Ca<sub>6</sub>RhPt in Amm2, no. 38, neutral Ca<sub>i</sub>, 24-atom cell, μ<sub>i</sub> = μ<sub>i</sub>(pure element) by PET-OMAD-S (machine-learned potential) -> defect formation energy 2.20 eV
Ru4Al3B2 in P4/mmm, neutral Al vacancy (next to 4 Al, 2 B and 8 Ru), 36-atom cell, from the pure elements by DFT-PBEsol -> defect formation energy 3.14 eV
YB in Cmcm, no. 63, neutral H<sub>i</sub>, 36-atom supercell, B-rich conditions by DFT-r2SCAN -> defect formation energy -0.85 eV
LiPd2 in Fd-3m, neutral Li vacancy, 24-atom cell, Li-rich by DFT-PBEsol (remark: doubtful) -> defect formation energy 2.60 eV
HfTiNi<sub>2</sub>Si<sub>8</sub> in P1, no. 1, neutral V<sub>Ni</sub> (5-fold site), 36-atom cell, μ<sub>i</sub> = μ<sub>i</sub>(pure element) by MACE-MPA-0 (machine-learned potential) -> defect formation energy 1.22 eV
Ca<sub>2</sub>Zn<sub>7</sub>Ga in P-4m2, no. 115, neutral V<sub>Ca</sub>, 30-atom cell, μ<sub>i</sub> = μ<sub>i</sub>(pure element) by DFT-r2SCAN -> defect formation energy 3.22 eV
Ga<sub>2</sub>Al<sub>5</sub>P<sub>4</sub>As<sub>3</sub> in P1, no. 1, neutral V<sub>Al</sub> (site 5 of 5), 28-atom cell, μ<sub>i</sub> = μ<sub>i</sub>(pure element) by PBEsol+D3(BJ) (remark: doubtful: it includes the strain energy of another functional's geometry) -> defect formation energy 5.02 eV
TiPdNiSn in F-43m, neutral Ni-on-Pd antisite, 32-atom cell, from the pure elements by DFT-HSE06 (remark: doubtful: it includes the strain energy of another functional's geometry) -> defect formation energy 0.44 eV
ScNi<sub>2</sub>Al<sub>3</sub> in P6<sub>3</sub>/mmc, no. 194, neutral V<sub>Al</sub> (4-fold site), 48-atom cell, μ<sub>i</sub> = μ<sub>i</sub>(pure element) by DFT (LDA) (remark: doubtful: it includes the strain energy of another functional's geometry) -> defect formation energy 2.19 eV
SrMg<sub>5</sub>Bi<sub>4</sub> in P-3m1, no. 164, neutral Mg<sub>Sr</sub>, 40-atom cell, μ<sub>i</sub> = μ<sub>i</sub>(pure element) by DFT-r2SCAN -> defect formation energy 2.47 eV
Sr2Ir3AgSn4 in P-4m2, neutral Ag-on-Sn antisite (site 1 of 3), 30-atom cell, from the pure elements by r²SCAN+SOC (remark: doubtful: it includes the strain energy of another functional's geometry) -> defect formation energy 1.50 eV
InTe (indium monotelluride) in C2/m, no. 12, neutral V<sub>In</sub> (site 1 of 3), 36-atom supercell, In-rich conditions by rVV10 -> defect formation energy 2.17 eV
CaPt<sub>2</sub> in P6<sub>3</sub>/mmc, no. 194, neutral Ca<sub>Pt</sub> (site 1 of 2), 36-atom supercell, Pt-rich conditions by r²SCAN+SOC (remark: doubtful: it includes the strain energy of another functional's geometry) -> defect formation energy 3.29 eV
MnFeAl<sub>12</sub> in Amm2, no. 38, neutral V<sub>Al</sub> (next to 9 Al and 2 Mn), 28-atom cell, μ<sub>i</sub> = μ<sub>i</sub>(pure element) by PET-OMat-S (machine-learned potential) -> defect formation energy 1.59 eV
SrAlSiN<sub>3</sub> in P2<sub>1</sub>, no. 4, neutral Si<sub>Al</sub>, 48-atom cell, μ<sub>i</sub> = μ<sub>i</sub>(pure element) by PET-OMat-S (machine-learned potential) -> defect formation energy 0.48 eV
In<sub>2</sub>PSb in P3m1, no. 156, neutral In<sub>P</sub> (site 2 of 3), 36-atom cell, μ<sub>i</sub> = μ<sub>i</sub>(pure element) by r²SCAN+D3(BJ) (remark: doubtful: it includes the strain energy of another functional's geometry) -> defect formation energy 1.84 eV
Ti<sub>3</sub>Ta<sub>2</sub>NbRu<sub>6</sub> in I4/mmm, no. 139, neutral Nb<sub>Ti</sub> (site 1 of 2), 24-atom cell, μ<sub>i</sub> = μ<sub>i</sub>(pure element) by DFT-HSE06 (remark: doubtful: it includes the strain energy of another functional's geometry) -> defect formation energy 1.56 eV
KVCl<sub>6</sub> in F-43m, no. 216, neutral v<sub>Cl</sub>, 32-atom cell, μ<sub>i</sub> = μ<sub>i</sub>(pure element) by DFT-r2SCAN -> defect formation energy 0.33 eV
Ta<sub>2</sub>WMo in F-43m, no. 216, neutral V<sub>Mo</sub>, 32-atom cell, μ<sub>i</sub> = μ<sub>i</sub>(pure element) by MS1 -> defect formation energy 4.56 eV
VNi<sub>2</sub>Al in P4/mmm, no. 123, neutral antisite vanadium on the Ni sublattice, 32-atom cell, μ<sub>i</sub> = μ<sub>i</sub>(pure element) by DFT-HSE06 (remark: doubtful: it includes the strain energy of another functional's geometry) -> defect formation energy 0.61 eV
Y2HfPt3Si4 in P-4m2, neutral Hf interstitial, 30-atom cell, from the pure elements by MACE-MPA-0 (machine-learned potential) -> defect formation energy 2.88 eV
CaPtPdAl2 in P4/nmm, neutral Al-on-Pt antisite, 40-atom cell, from the pure elements by LAK (remark: doubtful: it includes the strain energy of another functional's geometry) -> defect formation energy 2.71 eV
Zr<sub>2</sub>V<sub>3</sub>Pt in P6<sub>3</sub>/mmc, no. 194, neutral antisite vanadium on the Zr sublattice, 36-atom cell, μ<sub>i</sub> = μ<sub>i</sub>(pure element) by BEEF-vdW (remark: doubtful: it includes the strain energy of another functional's geometry) -> defect formation energy 1.01 eV
Pt<sub>2</sub>CuAl in I4/mmm, no. 139, neutral V<sub>Pt</sub>, 32-atom cell, μ<sub>i</sub> = μ<sub>i</sub>(pure element) by DFT-HSE06 (remark: doubtful: it includes the strain energy of another functional's geometry) -> defect formation energy 2.20 eV